Simulation summary

Al4 Co1 Cu2 (C2/m) was studied in EAM (force field) (remark: doubtful: it relaxed to a cell whose proportions differ from the given one's by over 8%), where its volume equals 15 Å³/atom.